compound; symmetry; system; method; remark; result
gas-phase reaction Zn(OtBu)2 + NH3 → Zn(NH2)(OtBu) + tBuOH; -; -; ωB97M(2)//PBE0-D3(BJ); "not checked against measurements; the saddle lies below the separated products; the reactants first form a complex; the barrier from the reactants' complex may be much higher"; activation enthalpy at 298 K (one step, from separated reactants) -0.7 kJ/mol
hexagonal ruthenium metal (Ru); No. 194; cleavage along a (0001) plane doped with Al at Ru sites, Al areal density 3.95 nm⁻², i.e. 1 per 4 in-plane primitive cells, uncharged cell, interlayer spacing 2.13 Å at the cut; r²SCAN+rVV10 on r²SCAN geometries; not checked against measurements; relaxed work of separation (both faces together) 5.93 J/m²
layered hexagonal AlN alloyed with Zn and Si (4.17% and 4.17% of the cation sublattice, respectively), flat layers imposed; -; zero external stress, random alloy modelled by one Al44Zn2Si2N48 SQS; r²SCAN; not checked against measurements; "lattice constant a 3.289 Å; lattice constant c 4.162 Å"
one F atom replacing one O atom in amorphous In-Ga-Zn oxide (In:Ga:Zn atomic ratio 1:1:4); -; at the oxygen site bound to zinc at 1.97 and 1.97 Å and to indium at 2.08 and 2.48 Å prior to defect formation; r²SCAN; "a learned potential made the glass; not checked against measurements; one site in one model; in a larger cell the conduction band may take its electrons"; transition level below conduction band (+1/-1) -1.14 eV
bare α-Al2O3(0001); -; ordered monolayer of the carboxylic acid C3H6O2 (R-COOH → RCOO* + H*, R = ethyl, H* on a surface anion), 5.11 molecules per nm², 1 per cell; rev-vdW-DF2; this kind of calculation missed its lab check; monolayer thickness (from the uncoated surface's top atom to the molecules', not counting H) 4.4 Å
tetragonal BaCd11; No. 141; geometry optimized at the r²SCAN level; PBEsol + Boltzmann transport with a constant mean free path; "the same calculation in r2SCAN missed its lab check; the mean Hall coefficient's sign depends on the scattering that is assumed"; "ordinary weak-field Hall coefficient at 295 K (negative if electron-like) (field along a) 2.40 ×10⁻¹⁰ m³/C; ordinary weak-field Hall coefficient at 295 K (negative if electron-like) (field along c) -5.49 ×10⁻¹⁰ m³/C; ordinary weak-field Hall coefficient at 295 K (negative if electron-like) (averaged over directions) -0.232 ×10⁻¹⁰ m³/C"
cobalt disilicide (CoSi2); -; (335) slab, fluorite structure, unreconstructed, vicinal to (111), terraces terminated by a complete Si-Co-Si trilayer, third most stable edge termination in PBEsol at mid-range chemical potentials, lowest-coordinated atom 4-fold Co, Si deficit of 1 per period relative to bulk plus terraces; RPBE on rescaled PBEsol geometries; not checked against measurements; surface energy (chemical potentials midway between the pure elements' limits) 1.69 J/m²
H:Si(100)-(2×1) with one Si–H bond per dimer atom; -; ordered monolayer of the alkene C4H8 (Si-H* + R-CH=CH2 → Si-CH2CH2R*, R = ethyl), grafting density 3.38 molecules/nm², 2 per simulation cell; rev-vdW-DF2; "this kind of calculation missed its lab check; such changes were mostly too negative"; change in work function on coating (the step in the vacuum level, with no band bending) -0.69 eV
tetragonal CsRu2As2; No. 139; geometry optimized at the r²SCAN level; r²SCAN + Boltzmann transport with a constant mean free path; "this method missed its lab check; so anisotropic that a polycrystal's value can lie far from the mean"; "apparent carrier density from the size of the mean Hall coefficient at 295 K 1.46 ×10²² cm⁻³; Hall mobility at 295 K per nm of mean free path 1.98 cm²/(V s)"
trisilicon tetranitride (Si3N4); -; N primary knock-on atom (PKA), β-Si3N4 structure, PKA off the threefold axes with 3 Si neighbors, 182-atom supercell, 0 K, recoil direction [0.21 -0.78 0.57 1], 27° from the direction to a bonded neighbor, impact parameter 0.8 Å with the Si atom 1.5 Å ahead, single trajectory, PKA energy 24.8 eV; PBEsol on r²SCAN geometries; not checked against measurements; energy stored in the relaxed damage 9.04 eV
Ti_Ni defect 3.3 Å beneath the Ni/Si-terminated (010) surface of NiSi; -; unit cell with b < a < c; RPBE on rescaled rev-vdW-DF2 geometries; the same calculation in rev-vdW-DF2 missed its lab check on pure metals; "substitution energy (Ti taken from solid Ti, Ni returned to ferromagnetic solid Ni) 1.19 eV; segregation energy (from the like site 5.0 Å deep, negative if this site is favored) -0.12 eV"
hcp Re; P63/mmc; r2SCAN structure; r²SCAN + Boltzmann transport with a constant relaxation time; "this method missed its lab check on Hall coefficients for a constant mean free path; the lattice has imaginary phonons at 295 K in one or more functionals"; "ordinary weak-field Hall coefficient at 295 K (negative if electron-like) (field along a) 1.05 ×10⁻¹⁰ m³/C; ordinary weak-field Hall coefficient at 295 K (negative if electron-like) (field along c) 2.17 ×10⁻¹⁰ m³/C; ordinary weak-field Hall coefficient at 295 K (negative if electron-like) (averaged over directions) 1.42 ×10⁻¹⁰ m³/C"